Simulation summary

According to HSE06, a neutral Zr interstitial in Zr3Pd4Sb4 (space group P1) (33-atom cell) has a density of states within about 0.4 eV of the Fermi level of 0.337 states/eV per atom. At the MS0 level, the neutral boron interstitial in CaIn3 (space group P6_3/mmc, hexagonal) (simulation box of 24 atoms) shows a density of states within about 0.4 eV of the Fermi level of 0.453 states/eV per atom. According to HISS, an arsenic-on-indium substitution (site 1 of 2) in In3Te4 (space group R-3m, rhombohedral) (1 out of 12) has a density of states within about 0.4 eV of the Fermi level of 0.232 states/eV per atom. At the HSE06 level, a neutral hafnium vacancy defect in HfN3Sc2 (space group P-3m1, trigonal) (simulation box of 24 atoms) shows a density of states within about 0.4 eV of the Fermi level of 0.010 states/eV per atom. At the r²SCAN level, La2MnNZn (space group P4/mmm, tetragonal) shows a density of states within about 0.4 eV of the Fermi level of 0.565 states/eV per atom and a largest spin moment on one atom of 3.135 μB. At the r²SCAN level, a neutral nitrogen vacancy defect (next to 1 Nb and 5 Zr) in CN5NbZr5 (space group P4/mmm, tetragonal) (simulation box of 48 atoms) shows a density of states within about 0.4 eV of the Fermi level of 0.300 states/eV per atom. According to PBEsol, a neutral V vacancy (site 1 of 4) in V15Pt (space group Pm-3m) (32-atom cell) has a density of states within about 0.4 eV of the Fermi level of 1.259 states/eV per atom. According to HSE06, a hafnium-on-zirconium substitution (site 1 of 2) in CuGaZr (space group P-6m2, hexagonal) (1 out of 12) has a density of states within about 0.4 eV of the Fermi level of 0.310 states/eV per atom. According to PBEsol, CoFeNi3 (space group P3m1, trigonal) has a density of states within about 0.4 eV of the Fermi level of 1.216 states/eV per atom, a spin polarisation near the Fermi level of -50.28 % and a largest spin moment on one atom of 2.381 μB. According to PBEsol, a neutral iridium vacancy defect in IrO5V (space group C2/c, monoclinic) (simulation box of 28 atoms) has a density of states within about 0.4 eV of the Fermi level of 0.422 states/eV per atom, a spin polarisation near the Fermi level of -0.55 %, a net spin moment of the cell of 0.594 μB and a largest spin moment on one atom of 0.252 μB. According to PBEsol, a neutral Sn vacancy in La4Ga3Sn (space group Pmm2) (32-atom cell) has a density of states within about 0.4 eV of the Fermi level of 1.113 states/eV per atom. According to r2SCAN+SOC, a lithium-on-copper substitution (site 6 of 7) in Cu7Pt5 (space group P3m1, trigonal) (with 4.76% lithium) has a density of states within about 0.4 eV of the Fermi level of 0.472 states/eV per atom.